DFT-LDA predicts that BiSbSe2Te (R3m) (remark: doubtful: the gap is so narrow that the bands may be inverted) has an electron effective mass of 0.11 mₑ.
DFT (PBEsol) gives GaAlSb2 (P3m1) (+0.75% uniaxial strain along [11-20]) (remark: doubtful: the gap is so narrow that the bands may be inverted) an electron effective mass of 0.04 mₑ.